Computed values

1. the reaction Cu(P(CH3)3)(Cp)* → Cu(P(CH3)3)* + (Cp)* on Al-terminated θ-CuAl2(001): rev-vdW-DF2 (remark: the saddle has no imaginary mode on a rigid slab) Cu-C distance in the transition state (breaking bond) 2.60 Å, net Bader charge on the adsorbate in the transition state -1.26 e, zero-point correction to the forward barrier -0.01 eV
2. reaction Cu(cod)* → Cu* + cod* on Cu(111), cod: 1,5-cyclooctadiene: rev-vdW-DF2 Cu-C distance in the transition state (breaking bond) 3.76 Å, magnitude of the transition state's imaginary frequency (rigid slab) 38 cm-1, net Bader charge on the adsorbate in the transition state 0.01 e, zero-point correction to the forward barrier -0.06 eV